Calculated properties

* Ru(0001) (clean surface), Cl atom (in Cl4Ta; bonded to Ta, and to Ru of the surface; one of 3 alike) of the adsorbed product of the step TaCl5 → TaCl4* + Cl*, coverage 0.99 per nm²: RPBE ΔSCF on r2SCAN+rVV10 geometries (remark: not checked against measurements; the product may have lower forms) Cl 2p3/2 BE shift (adsorbate-free surface's work function added, ref. average of the inequivalent Ta-bonded Cl atoms in TaCl$_{5}$ gas) -2.13 eV
* bare a-InGaZnO$_{4}$, Cl atom (in Cl3Si; bonded to Si, and to Zn of the surface) of reacted SiCl4 (split into Cl3Si (on O and Zn) and Cl (on Ga)), coverage 0.86 per nm²: HSE06 ΔSCF on r2SCAN+rVV10 geometries (remark: not checked against measurements; one small patch, and a learned potential made the glass; other products may be lower) Cl 2p3/2 binding energy shift relative to Cl bonded to Si in gas-phase SiCl$_{4}$ -0.30 eV
* Si(100)-(2×1), with one H on each dimer atom, Cl atom (bonded to Al; one of 3 alike) of intact adsorbed AlCl3, coverage 0.85 per nm²: PBEsol ΔSCF on r2SCAN+rVV10 geometries (remark: not checked against measurements) Cl 2p3/2 binding energy shift relative to Cl bonded to Al in gas-phase AlCl$_{3}$ -2.55 eV
* α-cristobalite SiO$_{2}$(101) with 4.9 Q³ silanols/nm², Cl atom (in Cl3HOW; bonded to W; accepting an H bond from O) of the adsorbed product of the step O-WCl4* + H2O → O-WCl3(OH)* + HCl (earlier: WCl5 binds at O-H and loses Cl as HCl), coverage 0.61 per nm²: HSE06 ΔSCF on r2SCAN+rVV10 geometries (remark: not checked against measurements; the product may have lower forms) Cl 2p3/2 binding energy shift relative to Cl bonded to H in gas-phase HCl -2.98 eV
* Co(0001) (clean surface), Cl atom (in Cl2Si; bonded to Si) of reacted Si2Cl6 (split into Cl3Si2 (on Co) and 3 × Cl (on Co)), coverage 1.19 per nm²: r2SCAN ΔSCF on r2SCAN+rVV10 geometries (remark: not checked against measurements; other products may be lower) Cl 2p3/2 XPS chemical shift referenced to Cl bonded to Si in the free Si$_{2}$Cl$_{6}$ molecule after addition of the adsorbate-free surface's work function -2.51 eV, initial-state component of the Cl 2p3/2 binding energy shift with respect to Cl bound to Si in gaseous Si$_{2}$Cl$_{6}$, vacuum-referenced by adding the adsorbate-free surface's work function -0.29 eV, final-state component ΔE$_{final}$ of the Cl 2p3/2 shift from Cl bonded to Si in Si$_{2}$Cl$_{6}$ gas, after addition of the work function of the surface without adsorbate -2.22 eV
* Al(111) (clean surface), Cl atom (in Cl3MoO; bonded to Mo, and to Al of the surface; one of 3 alike) of the adsorbed product of the step MoOCl4 → MoOCl3* + Cl*, coverage 0.91 per nm²: RPBE ΔSCF on r2SCAN+rVV10 geometries (remark: not checked against measurements; the product may have lower forms) Cl 2p3/2 XPS chemical shift referenced to Cl bonded to Mo in the free MoOCl$_{4}$ molecule after addition of the adsorbate-free surface's work function -2.80 eV
* clean (010)-oriented NiSi surface (Pnma convention, b shorter than a and c), Cl atom (bonded to Si of the surface; one of 2 alike) of reacted Si2Cl6 (split into Cl4Si2 (on Ni and Si) and 2 × Cl (on Si)), coverage 0.89 per nm²: r2SCAN ΔSCF on r2SCAN+rVV10 geometries (remark: not checked against measurements; the thin slab distorts; the surface is metastable, as it has a lower form; other products may be lower) Cl 2p3/2 XPS chemical shift referenced to Cl bonded to Si in the free Si$_{2}$Cl$_{6}$ molecule after addition of the adsorbate-free surface's work function -3.15 eV, initial-state component of the Cl 2p3/2 binding energy shift with respect to Cl bound to Si in gaseous Si$_{2}$Cl$_{6}$, vacuum-referenced by adding the adsorbate-free surface's work function -0.46 eV, final-state component ΔE$_{final}$ of the Cl 2p3/2 shift from Cl bonded to Si in Si$_{2}$Cl$_{6}$ gas, after addition of the work function of the surface without adsorbate -2.69 eV
* hydroxylated monoclinic HfO$_{2}$($\bar{1}$11) surface (2.3 terminal OH/nm², 2.3 bridging OH/nm²), Cl atom (bonded to Hf of the surface; accepting an H bond from O) of reacted Si(nPr)Cl3 (split into C3H7Cl2Si (on Hf and O) and Cl (on Hf)), coverage 0.76 per nm²: r2SCAN ΔSCF on r2SCAN+rVV10 geometries (remark: not checked against measurements; other products may be lower) core-level Cl 2p3/2 binding-energy shift (relative to Cl bonded to Si in gaseous Si(nPr)Cl3) -3.32 eV, initial-state part of the Cl 2p3/2 shift (relative to Cl bonded to Si in gaseous Si(nPr)Cl3) -1.88 eV, final-state (screening) part of the Cl 2p3/2 shift (relative to Cl bonded to Si in gaseous Si(nPr)Cl3) -1.44 eV